## SrPdAuSi2 in I-4m2, In substituting for Si, 1 in 10
PET-OMat-S (machine-learned potential) results
substitution energy: 0.23 eV

## In3Te4 in R-3m, Sn substituting for In (site 1 of 2), 1 in 12
PET-OMAD-S (machine-learned potential) results
remark: doubtful: it includes the strain energy of another functional's geometry
substitution energy: 0.08 eV

## KBa3Ru2O9 in P-3m1, No. 164, C_O (5-fold site), 1 out of 18
MACE-MPA-0 (machine-learned potential) results
remark: not the ground state
substitution energy: 4.75 eV

## W3MoSe8 in P-6m2, Sb substituting for Se (site 4 of 4), 1 in 24
HSE06+D3(BJ) results
remark: doubtful: it includes the strain energy of another functional's geometry
substitution energy: 2.45 eV